First-principles data

crystal  symmetry  functional  remark  ω_max(Γ) [cm⁻¹]
Ir4MgY  No. 216  LDA  without LO-TO splitting  264
C26H10N4  No. 2  rVV10  without LO-TO splitting  3122